Calculated properties

a free-standing (001) film of 6 cation layers cut from polar orthorhombic (Pca21) ZrO2, polar axis c, 1×2 cell, with 2 × (OH⁻ added on the positive face and H⁺ added on the negative face), doped with 2 Y for Zr and 1 O vacancy per 53 Å² cell, dopants in the outermost cation layer at the polarization's positive face
functional: r2SCAN on r2SCAN+rVV10 geometries
remark: the same calculation in r2SCAN+rVV10 missed its lab check; includes a lasting rearrangement of the host; the doped film is only metastable with the dopants in the middle; includes a rearrangement of a face with the dopants in the middle
energy change on moving Y from the middle of the film to this layer (negative if favorable): -0.142 eV per Y

reactant adduct in the vapor-phase ligand-exchange step ReF₆ + Zn(C₂H₅)₂ → Re(C₂H₅)F₅ + Zn(C₂H₅)F, doublet
functional: ωB97M-V//ωB97X-D3(BJ)
remark: not checked against measurements; strong spin-orbit coupling is left out
relative enthalpy ΔH at 298 K (isolated reactants taken as zero): -10.7 kJ/mol